When NaAl11O17 (P63/mmc) is measured, the C33 is 245 GPa (beta alumina, single crystal, inelastic neutron scattering), the C44 is 45 GPa (beta alumina, single crystal, optical interferometry) and the C66 is 108 GPa (beta alumina, single crystal, optical interferometry). At the vdW-DF3-opt2 level, beta-alumina (NaAl<sub>11</sub>O<sub>17</sub>) shows an elastic tensor component C<sub>33</sub> of 257 GPa, an elastic tensor component C<sub>44</sub> of 37.4 GPa and an elastic tensor component C<sub>66</sub> of 99.3 GPa. Experimentally, Cr2 Ni1 O4 (Fd-3m) has a C44 of 83.5 GPa (spinel). At the LAK level, Cr2 Ni1 O4 [Fd-3m] shows an elastic tensor component C<sub>33</sub> of 256 GPa, an elastic tensor component C<sub>44</sub> of 85.6 GPa and an elastic tensor component C<sub>66</sub> of 85.6 GPa.